Computed values

Task: estimate the r²SCAN result for O13Sn3Ta2Zn2 (P-1, No. 2).
Answer: volumetric mass density 7.44 g/cm³, decomposition energy (negative if stable) 27 meV per atom and E_coh per atom 5.51 eV atom⁻¹